First-principles data

Zn4STe3 (I-42m), (100) surface, 11.8 Å film by PET-MAD-S 1.6 (machine-learned potential) → surface energy per unit area 0.74 J/m²
TaWGe (P-62m), (10-10) surface, 6.1 Å film by r2SCAN+SOC (remark: doubtful: it includes the strain energy of another functional's geometry) → surface energy per unit area 2.49 J/m²
Nb<sub>2</sub>CN (110) surface (Cmc2<sub>1</sub>), 8.2 Å thick film by r2SCAN+SOC (remark: doubtful: it includes the strain energy of another functional's geometry) → surface energy per unit area 2.66 J/m²
Ti<sub>6</sub>CoSe<sub>2</sub> (10-10) surface (P-62m), 5.9 Å thick film by DFT-HSE06 (remark: doubtful: it includes the strain energy of another functional's geometry) → surface energy per unit area 1.56 J/m²
BaAuO<sub>2</sub> (110) surface (C2/m), 8.8 Å thick film by DFT-r2SCAN → surface energy per unit area 1.25 J/m²
La<sub>9</sub>Ga<sub>4</sub> (101) surface (I4/m), 9.3 Å thick film by DFT-HSE06 (remark: doubtful: it includes the strain energy of another functional's geometry) → surface energy per unit area 0.85 J/m²
Sc2NiIn2Sn4 (Cmmm), (110) surface, 12.4 Å film by DFT-HSE06 (remark: doubtful: it includes the strain energy of another functional's geometry) → surface energy per unit area 0.94 J/m²
Sr<sub>2</sub>IrN<sub>2</sub> (001) surface (I4/mmm), 6.2 Å thick film by DFT-HSE06 (remark: doubtful: it includes the strain energy of another functional's geometry) → surface energy per unit area 0.74 J/m²
MgLaRhSi<sub>2</sub> (100) surface (I-4m2), 4.1 Å thick film by HISS (remark: doubtful: it includes the strain energy of another functional's geometry) → surface energy per unit area 1.30 J/m²
Ti<sub>6</sub>WIr<sub>5</sub> (010) surface (Cmmm), 12.9 Å thick film by PET-OMat-S (machine-learned potential) → surface energy per unit area 1.84 J/m²
Sc<sub>3</sub>Pd<sub>2</sub>Al<sub>3</sub>Si (10-10) surface (P-62m), 12.2 Å thick film by r2SCAN+SOC → surface energy per unit area 1.61 J/m²
MnAu<sub>3</sub> (0001) surface (P6<sub>3</sub>/mmc), 11.7 Å thick film by SevenNet-l3i5 (machine-learned potential) (remark: not the ground state) → surface energy per unit area 0.65 J/m²
MnRhP (001) surface (Pnma), 3.5 Å thick film by DFT-PBEsol → surface energy per unit area 1.89 J/m²
SnTe<sub>3</sub> (100) surface (P4/nmm), 6.6 Å thick film by MACE-MPA-0 (machine-learned potential) → surface energy per unit area 0.27 J/m²
Nb<sub>5</sub>Fe (100) surface (Cmmm), 4.5 Å thick film by MS-B86bl (remark: doubtful: it includes the strain energy of another functional's geometry) → surface energy per unit area 2.24 J/m²
Mg<sub>2</sub>C<sub>3</sub> (010) surface (C2/m), 11.6 Å thick film by r2SCAN+rVV10 (remark: doubtful: it includes the strain energy of another functional's geometry) → surface energy per unit area 0.95 J/m²